Computed values

1. Cu (space group Fm-3m), Ru-F pair (Ru on Cu's site and F on Cu's site), 108-site supercell: RPBE on rescaled r2SCAN geometries (remark: not checked against measurements; only an order of magnitude, with no vibrational entropy) equilibrium log₁₀[c$_{pair}$/(c$_{1}$ c$_{2}$)] in dilute solution at 100 °C (c$_{1}$ and c$_{2}$ for unpaired atoms, all concentrations per host atom) 0.7, equilibrium log₁₀[c$_{pair}$/(c$_{1}$ c$_{2}$)] in dilute solution at 400 °C (c$_{1}$ and c$_{2}$ for unpaired atoms, all concentrations per host atom) 0.5